Computed values

Bi2InSe4I (space group C2/m) | HSEsol | formation energy: -0.49 eV per atom
Fe2GeSe5 (space group C2) | BEEF-vdW | formation energy: -0.19 eV per atom